Compound  Case  Theory  Remark  Fermi contact coupling of 69Ga at the atom carrying the most spin, charge state +1 [MHz]
an O vacancy with added 2 H near the interface of SiO2 on the polar faces of GaN  1.4 Å into the amorphous SiO2 from interface 2, the N face, (000-1), of GaN against SiO2  HSE  one site in one model; this method missed its lab check  6285.4